- Ti3MnFe8Ga4 (P4mm): r2SCAN (remark: the magnetic order is undecided) largest atomic moment 3.22 μB, magnetisation 0.29 T, size of the spin polarisation at Fermi level 32 %
- MgCo₂V₂O₈ (C2/m, no. 12): r2SCAN+U largest atomic moment 2.59 μB, magnetisation 0.00 T, lead of parallel spins over the best other order -1 meV per magnetic atom
- NiPdO₂ (Pmna, no. 53): r2SCAN+U largest atomic moment 1.61 μB, magnetisation 0.00 T, lead of parallel spins over the best other order -29.5 meV per magnetic atom
- Mg₂Ti₆Zn (I4/mmm, no. 139): r2SCAN+rVV10 largest atomic moment 0.48 μB, magnetisation 0.04 T, size of the spin polarisation at Fermi level 15 %, lead of parallel spins over the best other order -5 meV per magnetic atom